Simulation summary

Within r2SCAN+rVV10, a C atom (bonded to 2 F and C, and to Ir of the surface; one of 2 alike) of intact adsorbed hexafluorobutadiene on bare Ir(111) (coverage 0.98 per nm²) is found to have a minimum bond distance r_min(C–F) of 1.35 Å, a length of the longest carbon–fluorine bond of 1.39 Å, a d(C–C) of 1.53 Å, a distance from adsorbate C to the bonded surface Ir atom of 2.07 Å and a vertical distance above the highest heavy atom of the adsorbate-free surface of 2.0 Å.
Within r2SCAN+rVV10, a C atom (bonded to 2 F and C, and to O of the surface) of intact adsorbed hexafluorobutadiene on OH-terminated m-HfO2(-111) (terminal OH: 2.3 nm⁻², bridging OH: 2.3 nm⁻²) (adsorbate coverage of 0.76 per nm²) (remark: a bond of the surface opens) is found to have a minimum bond distance r_min(C–F) of 1.35 Å, a length of the longest carbon–fluorine bond of 1.41 Å, a d(C–C) of 1.55 Å, a distance from adsorbate C to the bonded surface O atom of 1.34 Å and a vertical distance above the highest heavy atom of the adsorbate-free surface of 0.6 Å.
A C atom (in CF2; bonded to 2 F, and to O and Si of the surface) of reacted CF2 (inserted into a surface Si-O bond) on non-crystalline SiO2 carrying 4.1 OH per nm² of surface (adsorbate coverage of 0.69 per nm²) was studied in r2SCAN+rVV10 (remark: one small patch, and a learned potential made the glass; the surface is metastable, as it has a lower form; other products may be lower), where its minimum bond distance r_min(C–F) equals 1.36 Å, its length of the longest carbon–fluorine bond equals 1.37 Å, its distance from adsorbate C to the bonded surface O atom equals 1.38 Å, its distance from adsorbate C to the bonded surface Si atom equals 1.94 Å and its vertical distance above the highest heavy atom of the adsorbate-free surface equals -0.1 Å.